DFT results

Compound	Space group	Theory	Remark	Total magnetic moment per atom [μB per atom]
monoclinic ordered PtGe₀.₅Si₀.₅	#11	r2SCAN meta-GGA	-	0.00
monoclinic SrSnSe₂	#12	r2SCAN+rVV10	-	0.00
hexagonal Ni₈In₄MoTe₈	#194	r2SCAN+rVV10	-	0.00
tetragonal Pt₄CdTlB₂	#121	DFT (PBEsol)	-	0.00
tetragonal CaCoGe	#129	r2SCAN meta-GGA	-	0.00
tetragonal SrSc₃₄O₃N₃₂	#87	r2SCAN meta-GGA	-	0.00
tetragonal Pb₁₅TcO₁₆	#107	r2SCAN meta-GGA	the magnetic order is undecided	0.09
hexagonal close-packed Re	-	r2SCAN meta-GGA	-	0.00
Li2Mg2GeTe	R-3m	r2SCAN+rVV10	-	0.00
tetragonal CsNaLiCuTe₂	#115	HSE06+D3	-	0.00
Rh6InAl4Sn	Pmmm	r2SCAN meta-GGA	-	0.00
rhombohedral LiBiTe₂	#166	r2SCAN+rVV10	-	0.00
Ni5O8	P4332	r2SCAN+U	-	0.31
GdMg11Si12O35N	Pm	r2SCAN meta-GGA	the magnetic order is undecided	0.12
monoclinic ordered PdSb₀.₅AsP₀.₅	#4	r2SCAN meta-GGA	-	0.00
trigonal Pd₈InB	#156	DFT (PBEsol)	-	0.00